First-principles data

1. aqueous reaction Hf(OSiH3)2(OH)-OSiH3 + HF (Hf–O cleavage, Hf silicate cluster model), pathway with the entering group first bound to the metal, at 1 M etchant with 3 more explicit waters: B3LYP-D4/C-PCM (remark: this method missed its lab check; the metal has fewer neighbors than in many solids, so may react far more easily than its film; the metal may hold too few waters; ωB97M-V's barriers on metals are below measured ones; forms with a further bridge, which can be much lower, were left out) increase in Gibbs energy at 25 °C across the pair of points setting the barrier in ωB97M-V 69.1 kJ/mol
2. initially bare a-Al2O3 with 7.2 HCl adsorbed per nm², A = 1.11 nm² per surface cell: r2SCAN+rVV10 (remark: a rebuilt layer, which a real surface needn't reach; from a provisional projection; one patch of a glass that a learned potential made) back-bond strength as mean ICOHP after modification, intact Al–O bonds of surface Al bonded to 1 added Cl -5.86 eV
3. interstitial O near the interface of ZrO2/SiO2 on Si(001), 1.5 Å into the amorphous SiO2 from interface 3, the second interface of SiO2 with ZrO2, bonded to 1 O + 1 Si at charge 0, bonded to 2 Si at charge -2: r2SCAN (remark: one site in one model; shallow levels aren't counted) charge state stable for all Fermi levels in the Si band gap -2 e
4. Sb at the bcc Mo Σ5 (210)[001] symmetric tilt GB, replacing Mo at the grain-boundary plane, solute density 1/0.89 nm⁻²: r2SCAN (remark: this method missed its lab check) segregation energy relative to a substitutional site in bulk Mo (negative = favorable segregation) -0.68 eV
5. a-InGaZnO (In:Ga:Zn = 1:1:2), In atom (bonded to 6 O; 3.85 Å from the defect) at an O vacancy with one H 2.1 Å away (charge -1; as H on metal; the missing O was bonded to 2 Ga and 1 Zn; the metals nearest to the vacant site are Ga at 1.4 Å, Ga at 1.4 Å, Zn at 2.1 Å, In at 3.1 Å and Zn at 3.1 Å): r2SCAN (remark: such values missed their lab check, which had only other elements; a learned potential made the glass; metals trap two of the electrons, and in HSE06 such forms are almost never as stable as charge +1) ¹¹⁵In quadrupolar coupling constant C_Q 311 MHz, EFG asymmetry parameter η 0.36
6. wet-etch reaction in which aqueous F⁻ breaks the Si-Si bond of silicon modeled as a SiH(SiH3)2-SiH3 cluster, microsolvated by 4 extra waters, 1 mol/L etchant, associative route: LC-ωPBE-D3(BJ)/SMD//B3LYP-D4 (remark: this method missed its lab check; the change with temperature is unreliable) log10(k_Eyring/s⁻¹) per bond at 80 °C with 1 mol/L etchant -7.4
7. MoCl3Br + Cl channel of gas-phase MoCl4Br dissociation: CCSD(T)//ωB97X-D3(BJ) (remark: not checked against measurements; some of this molecule's thresholds have a large triples correction) BDE(0 K) 1.86 eV
8. reaction Cu(dmap)2* → Cu(CH3N(CH3)CH2C(CH3)O)(dmap)* + H* on Al/Cu-terminated θ-CuAl2(101), dmap: 1-dimethylamino-2-propoxide: harmonic transition-state theory on optB88-vdW//rev-vdW-DF2 (remark: the same calculation in rev-vdW-DF2 missed its lab check on barriers; the barrier may be far too high, as the path may not begin at the reactant's lowest pose; it probably has a faster way to split) reactive sticking coefficient at 300 °C (log10) 0.0
9. hexagonal gallium(III) nitride, Ge_Ga-Mn_Ga complex, overall spin moment 3 μB when the defect charge is +2, 4 μB when it is +1: HISS (remark: the pair isn't bound at some charges) mass-weighted structural difference ΔQ = (Σ mi ΔR_i²)^½ between charge states +2 and +1 1.35 amu^½ Å, ΔR_max between charge states +2 and +1 0.14 Å
10. the gas-phase ligand exchange MoO2(acac)2 + SiH2Cl2 → MoO2(acac)Cl + SiH2ClOC(CH3)(CHC(CH3)(O)), acac: acetylacetonate: ωB97M-V//ωB97X-D3(BJ) (remark: not checked against measurements; part of the path wasn't followed, so the barrier may be higher) enthalpy of activation at 298 K (singlet pathway, from separated reactants) 80.1 kJ/mol
11. polar orthorhombic (Pca21) ZrO2 with Sn on 6.25% of the cation sites, film orientation (111), biaxial strain 0%, alloy model: one Zr30Sn2O64 SQS, domain state: single, tensor axes: 1 = long axis, 3 = P direction from the fluorite reference: r2SCAN+rVV10 (remark: not checked against measurements) stiffness tensor element c44 87 GPa, stiffness tensor element c55 82 GPa, stiffness tensor element c66 123 GPa
12. H2O2 adsorbed on Ir(111) precovered with 2.9 CH2CHCH2 per nm², 1.03 nm² cell: r2SCAN+rVV10//rev-vdW-DF2 (remark: the same calculation in rev-vdW-DF2 missed its lab check on clean surfaces) binding energy to the surface (negative if bound) -0.71 eV
13. free-standing (0001) film of hexagonal La2O3, space group P-3m1, 6 cation layers thick, indexed on a 3.9 × 3.9 × 6.1 Å cell, 2×2 cell, bare, doped with 2 N for O and 1 O vacancy per 53 Å² cell, dopants in the middle layers: PBEsol on r2SCAN+rVV10 geometries (remark: not checked against measurements) N solution energy E_sol (NH3 as source, H2O as by-product) 3.626 eV per N, size of the change in the vacuum-level discontinuity caused by doping 0.40 eV
14. the reaction SiF3CH3* → SiF2CH3* + F* on Si/Ti-terminated Ti5Si3(0001): harmonic transition-state theory on rev-vdW-DF2 (remark: this method missed its lab check on barriers; the program warned about an electronic state) log10 of the rate constant of the forward reaction in s⁻¹ at 200 °C 12.3, log10 of the rate constant of the forward reaction in s⁻¹ at 300 °C 12.3, log10 of the rate constant of the forward reaction in s⁻¹ at 400 °C 12.4, log10 of the reverse rate constant in s⁻¹ at 300 °C, per site at unit coverages -1.2, reactive sticking coefficient at 300 °C (log10) 0.0
15. anatase TiO2 (space group I41/amd), Al on Ti's site next to N on O's site, charge +1, spin 1/2, about Cs symmetry: PBEsol on HSE06 geometries total aluminum spin population 0.00 electrons, total nitrogen spin population 0.56 electrons, total oxygen spin population 0.37 electrons, total titanium spin population 0.07 electrons
16. zinc sulphide (ZnS) (space group P63mc, hexagonal), wurtzite phase, under pure shear stress on the (0001) plane in the [1-100] direction: r2SCAN ΔV/V0 at shear strain γ = 21% -1.4 %, ΔV/V0 at shear strain γ = 24.5% -2.0 %, ΔV/V0 at shear strain γ = 28% -2.7 %, ΔV/V0 at shear strain γ = 30.2% -3.1 %, ΔV/V0 at shear strain γ = 31.5% -3.4 %, ΔV/V0 at shear strain γ = 33.2% -3.8 %
17. a-Si3N4 surface model with 4.3 NH2 sites and 4.3 NH sites per nm², etch step (*N)3Si(NH2) + HF(g) + HF(g) → (*N)3SiF + HF(g) + NH3(g) (HF replacing NH2, with a second HF as the proton's relay), Si center with Si-N distances of 1.72, 1.75, 1.77 and 1.77 Å before reaction, 1.72 Å bond cleaved, 1.16 nm² simulation cell: r2SCAN+rVV10 (remark: a proton is already shared or passed in the adsorbed state; one patch of a glass that a learned potential made; one site of one small amorphous model; the saddle covers only a later part of the step; the surface is metastable, as it has a lower form) ΔZPE‡ (relative to the adsorbed state) 0.01 eV
18. non-crystalline Ga-Zn oxide of metal composition Ga:Zn = 1:1, O atom (bonded to 2 Ga and 1 Zn at 1.84 to 1.91 Å), melt-quench model no. 5, without defects: r2SCAN with semicore states (remark: such values missed their lab check; a learned potential made the glass) oxygen-17 quadrupolar coupling C_Q 5.99 MHz
19. TiSi(210) slab with one W atom substituted at the Ti site 5.1 Å below its Si/Ti-terminated surface, lattice parameters b < c < a: rev-vdW-DF2 signed vertical distance of W above the clean slab's top atoms -5.15 Å, W displacement from the ideal lattice site 0.02 Å, minimum W–Si interatomic distance 2.54 Å, minimum W–Ti interatomic distance 3.18 Å, net Bader charge of W 0.11 e, largest atomic displacement in the host lattice 0.05 Å
20. F-43m CdTe host with bromine incorporated at 6.25% of the tellurium lattice positions (9.0×10²⁰ cm⁻³), periodic doping, neutral charge state, lattice vectors held at pristine r2SCAN+rVV10 values, SOC off: LAK on r2SCAN geometries (remark: not checked against measurements) penetration of the Fermi level into the rigid conduction band of the undoped host filled with as many electrons 1.097 eV, Fermi-level DOS of the undoped crystal in the rigid-band approximation (RBA) at the same electron density n 5e+21 per eV per cm³
21. one He atom on free-standing graphene with a divacancy rebuilt as three pentagons and three heptagons: HSE06-D3(BJ) on r2SCAN+rVV10 geometries (remark: r2SCAN+rVV10 missed its lab check on the few such cases measured; partly strain, at r2SCAN+rVV10's lattice constant) relative energy of the membrane-crossing TS (free gas + sheet = 0) 4.71 eV, ΔE‡ for passage through the sheet from the physisorption well 4.73 eV
22. amorphous In2O3, O atom (bonded to 4 In; 3.50 Å from the defect) at an O vacancy (charge 0; the missing O was bonded to 4 In; nearest metals In at 1.9 Å, In at 2.0 Å, In at 2.4 Å, In at 2.5 Å and In at 3.6 Å): r2SCAN (remark: not checked against measurements; a learned potential made the glass; it may ionize in a larger cell; with the core hole its sign may differ) initial-state ΔBE(O 1s) vs. the O mean in the defect-free film 0.21 eV, O 1s binding energy shift without final-state effects, relative to the same atom in the absence of the defect -0.15 eV
23. TS3 for Sn-O bond rupture in the SnO2 model cluster SnF3-OSn(OH)3 by H2O2 in water, with the O-O bond of H2O2 unbroken, 3 further explicit waters, etchant at 1 mol/L, a path on which the metal first binds the new group; at this point: Sn-O breaks: B3LYP-D4/C-PCM Sn–O_LG distance (LG: leaving group) 3.485 Å, imaginary frequency magnitude 59 cm^-1
24. bare Si0.5Ge0.5(100), with buckled dimers (p(2×2)), surface Si atom (bonded to Si and 2 Ge, and to N of the adsorbate; 0.4 Å below the adsorbate-free surface's top heavy atom) beside reacted trisilylamine (split into SiH3 (on Ge) and H6NSi2 (on Si)), coverage 0.82 per nm²: HSE06 ΔSCF on r2SCAN+rVV10 geometries (remark: its lab check passed, but had no case like this; one random arrangement of the alloy; other products may be lower) Si 2p3/2 binding energy (referenced to the vacuum level of the adsorbate-free surface, calibrated to one measured line) 104.84 eV, ΔEB(Si 2p3/2) relative to the substrate line 0.62 eV